At the r²SCAN level, La3Al2Ge4 (C2/m, no. 12) shows a R at λ = 450 nm of 42 %, a R at λ = 550 nm of 49 %, a R at λ = 633 nm of 59 % and a R at λ = 650 nm of 60 %. At the r²SCAN level, HfFe3B2 (P6/mmm, no. 191) shows a real permittivity ε′ at 633 nm of -0.48 and an ε2 at 633 nm of 22. According to r²SCAN, W3Al (Cmcm, no. 63) has an imaginary part of the interband dielectric function at 3 eV of 22 and an imaginary part of the interband dielectric function at 5 eV of 14. According to r²SCAN, Au6SnBi (Pmm2) has a real permittivity ε′ at 633 nm of -13 and an ε2 at 633 nm of 23. At the r²SCAN level, ScMnSb2 (P4/nmm, no. 129) shows a mean Bader atomic volume of scandium of 12.7 Å³, a mean Bader atomic volume of manganese of 15.7 Å³ and a mean Bader atomic volume of antimony of 30.5 Å³. According to r²SCAN, BaSrCa2Rh (P4/mmm) has a theoretical band-gap energy of 0.0 eV. At the r²SCAN level, Fe6CoSi (P4/mmm) shows a Fermi-level density of states of 0.53 per eV per atom. According to HSE06, Sr2Pd4AsP3 (P-4m2, no. 115) has a theoretical band-gap energy of 0.0 eV.